| Formula | Space group | System | Functional | Remark | Result |
|---|---|---|---|---|---|
| bulk Ge (Fd-3m) containing Te_Ge defects at a site fraction of 1.85% (8.1×10²⁰ cm⁻³) | - | neutral dopants in a periodic supercell, undoped r2SCAN lattice parameters, without SOC, CBM taken at L | TASK on r²SCAN geometries | the same calculation in HSE06 missed its lab check | band-filling shift of the absorption edge for as many electrons in the rigid bands of the dopant-free host 0.739 eV; optical mass m_opt of the unperturbed host bands filled to the same electron concentration 0.203 m_0; unscreened intraband plasma energy ħω_p of the dopant-free host with the Fermi level rigidly shifted to the same electron density 3.32 eV |
| anatase TiO2 | I41/amd | Sn on Ti's site, charge 0 | r2SCAN meta-GGA | such values missed their lab check, which had only other elements | ΔE_B(Ti 2p) relative to the perfect crystal (initial state, mean of 4 atoms 3.1 Å from the defect centre) -0.05 eV; ΔE_B(Ti 2p) relative to the perfect crystal (initial state, mean of 4 atoms 3.8 Å from the defect centre) -0.05 eV |
| amorphous form of InGaZnO₄ | - | O atom (bonded to 1 In and 2 Ga; 3.61 Å from the defect) at interstitial H (charge -1; as a hydroxyl; nearest metals In at 2.5 Å, Ga at 2.6 Å, Ga at 2.7 Å, In at 2.8 Å and Ga at 2.9 Å) | r2SCAN meta-GGA | not checked against measurements; a learned potential made the glass; metals trap two of the electrons, and in HSE06 such forms are almost never as stable as charge +1; without the cell's charged background, about 0.2 eV higher per unit of positive charge; with the core hole its sign may differ | initial-state O 1s core-level binding energy shift relative to the O average in the defect-free film 0.04 eV; initial-state O 1s core-level binding energy shift relative to the same atom in the defect-free structure 0.17 eV |
| SiO2 on the polar faces of Al0.25Ga0.75N | - | model's 2 N atoms bonded to three Ga and one H in the Al0.25Ga0.75N in a stack | PBEsol on HSE06 geometries | atoms' shifts narrowly missed their lab check; one small model of the interface | mean initial-state ΔBE(N 1s) relative to the Al₀.₂₅Ga₀.₇₅N interior average 0.15 eV; lowest value of the initial-state N 1s core-level shift (CLS) with the mean line inside the Al₀.₂₅Ga₀.₇₅N set to zero 0.08 eV; max ΔBE(N 1s), initial state only, vs. the mean line inside the Al₀.₂₅Ga₀.₇₅N 0.21 eV |